formula	space group	theory	result
triclinic KLiAg2Cl6	No. 1	r²SCAN+rVV10	Drude plasma energy ħΩ_p 0.57 eV; vF,rms 1.99 ×10⁵ m/s; ρ·λ 339 ×10⁻¹⁶ Ω m²; lowest free-carrier plasma energy 0.33 eV; highest plasma frequency ωp in any direction 0.86 eV; figure of merit ρλ along the optimal transport axis 173 ×10⁻¹⁶ Ω m²
rhombohedral FePt2Ag	No. 166	DFT-r2SCAN	400–700 nm absorption cross section per volume of a sphere in water in the small-particle limit 18 μm²/μm³; 700–1350 nm absorption cross section per volume of a sphere in water in the small-particle limit 4.1 μm²/μm³
Y3RuSe	P21/m	r²SCAN+rVV10	(ρλ)_max (worst transport axis) 53.8 ×10⁻¹⁶ Ω m²
orthorhombic SrIrGa4	No. 51	DFT-r2SCAN	reflectivity (450 nm) 58 %; reflectivity (550 nm) 57 %; reflectivity (633 nm) 55 %; reflectivity (650 nm) 55 %